Calculated properties

orthorhombic Al1 O6 Y3 (space group Cmc2$_{1}$, #36), substitutional N impurity at the O site, Wyckoff position 4a (0, 0.45, 0.71) by HSE06 → transition level above valence band (+3/+2) 0.88 eV, transition level below conduction band (+3/+2) 5.20 eV, transition level above valence band (+2/+1) 1.16 eV, transition level below conduction band (+2/+1) 4.91 eV, transition level above valence band (+1/0) 1.89 eV, transition level below conduction band (+1/0) 4.18 eV
monoclinic Ag2 Ge1 Hg1 S3 Se1 (space group Cm, #8), vacant Se site by HSE06 (remark: further charges may be stable) → transition level above valence band (+2/0) 0.58 eV, transition level below conduction band (+2/0) 0.47 eV
orthorhombic Ag2 Er1 Se4 Tb1 (space group Cmm2, #35), vacant Ag site by HSE06 (remark: 4f levels left out) → transition level above valence band (0/-1) 0.02 eV, transition level below conduction band (0/-1) 1.80 eV
triclinic Cs3 Li1 O16 Ti7 (space group P1, #1), substitutional vanadium impurity at the Li site by HSE06 (remark: further charges may be stable) → transition level above valence band (+4/+3) 1.63 eV, transition level below conduction band (+4/+3) 2.93 eV, transition level above valence band (+3/+2) 2.27 eV, transition level below conduction band (+3/+2) 2.28 eV, transition level above valence band (+2/+1) 3.94 eV, transition level below conduction band (+2/+1) 0.62 eV
tetragonal B1 Ge1 Li1 O4 (space group I$\bar{4}$, #82), vacant Ge site by r²SCAN with HSE06 band edges → transition level above valence band (+4/+3) 0.20 eV, transition level below conduction band (+4/+3) 6.58 eV, transition level above valence band (+3/+2) 0.94 eV, transition level below conduction band (+3/+2) 5.84 eV, transition level above valence band (+2/+1) 1.79 eV, transition level below conduction band (+2/+1) 5.00 eV
monoclinic C1 Cl1 La1 N2 (space group P2$_{1}$/m, #11), substitutional Zr impurity at the La site by r²SCAN with HSE06 band edges → transition level above valence band (+1/0) 3.27 eV, transition level below conduction band (+1/0) 1.40 eV, transition level above valence band (0/-1) 3.49 eV, transition level below conduction band (0/-1) 1.17 eV, transition level above valence band (-1/-3) 3.88 eV, transition level below conduction band (-1/-3) 0.78 eV
monoclinic Ca1 Ge1 O5 Si1 (space group C2/c, #15), H interstitial defect by r²SCAN with HSE06 band edges (remark: further charges may be stable) → transition level above valence band (+1/-1) 4.53 eV, transition level below conduction band (+1/-1) 1.19 eV
monoclinic C1 Ho2 N6 Si4 (space group P2$_{1}$/c, #14), substitutional Al impurity at the Si site, crystallographic site 4e, x/a = 0.18, y/b = 0.23, z/c = 0.66 by HSE06 (remark: further charges may be stable; 4f levels left out) → transition level above valence band (0/-1) 0.37 eV, transition level below conduction band (0/-1) 4.05 eV
monoclinic Cd1 Te3 Zn2 (space group Cc, #9), Te interstitial by r²SCAN+rVV10 with HSE06 band edges → transition level above valence band (+1/0) 0.36 eV, transition level below conduction band (+1/0) 1.65 eV, transition level above valence band (0/-2) 1.98 eV, transition level below conduction band (0/-2) 0.03 eV
Cd8Te7Se (space group F-43m), Te on Cd's site, site 16e at 0.62 0.62 0.62 by r²SCAN+rVV10 with HSE06 band edges (remark: further charges may be stable) → transition level above valence band (+2/+1) 0.08 eV, transition level below conduction band (+2/+1) 1.32 eV, transition level above valence band (+1/0) 0.28 eV, transition level below conduction band (+1/0) 1.12 eV
orthorhombic Be1 Mg1 O2 (space group Pna2$_{1}$, #33), Be interstitial by r²SCAN with HSE06 band edges (remark: further charges may be stable) → transition level above valence band (+2/+1) 5.41 eV, transition level below conduction band (+2/+1) 1.14 eV, transition level above valence band (+1/0) 5.65 eV, transition level below conduction band (+1/0) 0.90 eV
tetragonal rubidium tetrachlorocadmate (space group I4/mmm, #139), substitutional Li impurity at the Cd site by r²SCAN+rVV10 with HSE06 band edges (remark: further charges may be stable) → transition level above valence band (0/-1) 1.72 eV, transition level below conduction band (0/-1) 2.86 eV
C10H8N6Se2Zn (space group Cmce), O on N's site, site 8f at 0 0.1 0.86 by r²SCAN+rVV10 with HSE06 band edges → transition level above valence band (+1/0) 2.10 eV, transition level below conduction band (+1/0) 0.93 eV
CaAl2O4 (space group P21/c), interstitial Al by HSE06 → transition level above valence band (+3/+1) 4.62 eV, transition level below conduction band (+3/+1) 1.64 eV
monoclinic B5 Na1 O9 Pb1 (space group P2$_{1}$/c, #14), vacant B site, crystallographic site 4e, x/a = 0.41, y/b = 0.56, z/c = 0.13 by HSE06 → transition level above valence band (-1/-3) 3.12 eV, transition level below conduction band (-1/-3) 2.83 eV
rutile SnO2 (space group P42/mnm), N on O's site next to Sb on Sn's site by r2SCAN → transition level above valence band (+1/0) 0.94 eV